Q: What does r²SCAN+rVV10 give for RbMn₂CuP₂ (rubidium manganese copper phosphide) (No. 129)?
A: The calculated direct band gap is 0.30 eV.

Task: estimate the DFT (r2SCAN) result for Ga₂O₁₂Te₂Zn₃ (No. 1).
Answer: total magnetic moment per atom 0.00 Bohr magnetons per atom

Task: estimate the DFT (r2SCAN) result for FFeH₂O₂ (No. 9).
Answer: maximum altermagnetic spin splitting 0.13 eV, average AM spin splitting 0.034 eV and altermagnetic (AM) stabilisation energy ΔE = min(E_non-AM) − min(EAM) 70.1 meV per magnetic atom

Task: estimate the hybrid DFT (HSE06) result for Li₂MgRuH₆ (lithium magnesium ruthenium hydride) (No. 162).
Answer: calculated direct band gap 3.87 eV

Q: What does hybrid DFT (HSE06) give for Fr₂NaAcCl₆ (francium sodium actinium chloride) (No. 164)?
A: The total magnetic moment per atom is 0.00 Bohr magnetons per atom.

Task: estimate the r²SCAN+D4 result for Cl₇H₃N₂Si₃ (No. 8).
Answer: total magnetic moment per atom 0.00 Bohr magnetons per atom

Q: What does DFT (r2SCAN) give for intermetallic RbRhHg₄ (No. 123)?
A: The ΔEf is 0.02 eV per atom.

Task: estimate the DFT (r2SCAN) result for K₃NiO₅Si (No. 7) (remark: the magnetic order is undecided).
Answer: total magnetic moment per atom 0.10 Bohr magnetons per atom

Task: estimate the the RPA on formation and cohesion (on PBEsol's orbitals) result for CaPtSi (P21/c).
Answer: formation energy in the random phase approximation -0.93 eV per atom

Task: estimate the r²SCAN+rVV10 result for BrF₃K₂Pd (No. 26).
Answer: density 3.92 g/cm^3, E_compound − E_competing phases 7 meV per atom and cohesive energy per atom 3.62 eV per atom

Task: estimate the r²SCAN+rVV10 result for NbI₃ (niobium iodide) (No. 193).
Answer: ΔEf -0.58 eV per atom

Q: What does DFT-PBE give for double perovskite AgAuCl₆Cs₂ (No. 139)?
A: The density is 4.05 g/cm^3, the E_compound − E_competing phases is -20 meV per atom and the cohesive energy per atom is 2.70 eV per atom.